amorphous HfO2 sandwiched between W(110) electrodes with 6.2 additional O atoms/nm², model's 9 W atoms bonded to six W and two O in the electrode in a stack / PBEsol on r²SCAN geometries (remark: atoms' shifts narrowly missed their lab check; one small model of the interface; the stack has a lower, rebuilt form) / mean initial-state W 4f CLS relative to the average BE in the electrode interior 0.36 eV / lowest W 4f binding energy shift without final-state screening, with zero at the mean line in the electrode interior 0.25 eV / highest initial-state W 4f chemical shift referenced to the mean peak position inside the electrode 0.41 eV